DFT results

## Tl3Ge [P6_3/mmc]
PBEsol results
volume: 26 Å3/atom